crystal; case; method; remark; lattice thermal conductivity at 300 K for a defect concentration of 1 × 10²¹ cm⁻³ [W/(m K)]
beta-silicon carbide; bromine substitutional on carbon, defects of charge +1, ignoring scattering from mobile carriers; r²SCAN + T-matrix and Boltzmann transport; "this method missed its lab check on dopants that give free carriers; the defect's scattering is probably a little low; may not be converged in the phonon mesh; rough, as it's largely extrapolated to long waves"; 75.4